Simulation summary

formula & space group & system & theory & remark & result \\
\hline
m-phase HfO$_2$ (P21/c) containing aluminum at 9.38% and vanadium at 9.38% of all cations & - & cell and ions relaxed to zero stress, single Hf$_{26}$Al$_3$V$_3$O$_{64}$ SQS cell & r2SCAN & not checked against measurements & calculated bandgap (counting any defect levels) 2.26 eV \\
In-Zn-O in the amorphous phase (In:Zn at. ratio 1:1) & - & In atom (bonded to 6 O; 2.93 Å from the defect) at interstitial H (charge -1; as H on metal; nearest metals Zn at 1.6 Å, Zn at 1.6 Å, In at 2.9 Å, In at 2.9 Å and In at 3.2 Å) & r2SCAN & such values missed their lab check, which had only other elements; a learned potential made the glass; usually not the lowest form at this charge; includes a lasting rearrangement of the glass; the sign means little, as η is near 1 & indium-115 quadrupolar coupling C_Q 197 MHz; η (EFG) 0.98 \\
Nb$_2$N (niobium subnitride) & P$\bar{3}$1m & vacancy-mediated calcium diffusion, substitutional on the Nb site, paired with a Nb vacancy, chemical potentials limited by the elemental phases or spontaneous vacancy formation, competing compounds neglected & r2SCAN & this method missed its lab check; diffusion in real samples may be far faster & Nb-rich activation energy for diffusion via equilibrium vacancies 6.16 eV; N-rich activation energy for diffusion via equilibrium vacancies 4.59 eV \\
monoclinic hafnium dioxide & - & titanium incorporated on the hafnium sublattice neighboring barium incorporated on the hafnium sublattice (Ti$_\text{Hf}$–Ba$_\text{Hf}$), charge -2, atom: O with 1 Ti at 1.76 Å, 1 Hf at 2.11 Å and 1 Ba at 2.43 Å, 1.8 Å from the defect & r2SCAN & - & ground-state Bader charge of O -1.17 e; shift in the QTAIM atomic charge of O from its value in the defect-free crystal 0.12 e \\
W_Ti at the coincidence-site interface between C54 TiSi$_2$(001) and 3C-SiC(111) terminated by Si & - & solute density one per 0.59 nm², 3:7 coincidence cell, 10.7° rotation, SiC strained by 1.6% and 1%, cell setting with a shortest and c longest & PBEsol & the same calculation in r2SCAN missed its lab check; an idealized interface, with no sites tried inside the SiC & change in Griffith work of interfacial separation per solute atom (Rice-Wang, negative if embrittling), solute on the TiSi$_2$ fracture surface 0.09 eV \\
vapor-phase conversion of Ir(CH$_2$CHCH$_2$)(CO)$_3$ to Ir(N(CH$_3$)$_2$)(CO)$_3$ by ligand exchange with SiH$_3$N(CH$_3$)$_2$ (byproduct SiH$_3$CH$_2$CHCH$_2$) & - & - & ωB97X-D3(BJ) & - & length of the new iridium–nitrogen bond in the first reaction product 1.98 Å; Ir-N Mayer BO (bond formed, product 1) 0.78; Hirshfeld partial charge on the Ir atom of the first product 0.05 e; length of the new silicon–carbon bond in the second reaction product 1.88 Å; Mayer bond order between the newly bonded Si and C atoms in the second product 1.03; Hirshfeld charge of the silicon atom in the second product 0.31 e \\
bare amorphous InGaZnO$_4$ & - & recoil ejection of O from the surface, oxygen at a depth of 0.38 Å from the slab's highest atom, attached through 2 O–Ga bonds, recoiling perpendicularly outward, 0 K, 1.16 nm² cell & r2SCAN & a learned potential made the glass & average O-Ga bond length to the surface before the kick 1.83 Å; Bader effective charge of the struck oxygen atom before momentum transfer -1.18 e; average net atomic charge (Bader) per Ga atom bonded to it before the recoil is applied 1.85 e \\
chlorine incorporated in place of oxygen in an amorphous oxide of In, Ga and Zn in the atomic ratio 4:2:3 & - & - & r2SCAN & a learned potential made the glass; not checked against measurements; some of the neutral vacancies are shallow in r2SCAN, and may ionise in a larger cell & standard deviation over sites of the Fermi level, counted upwards from the conduction band minimum, at which the ion takes two electrons and parts into a neutral O vacancy and a distant ion (charge +1) 0.21 eV \\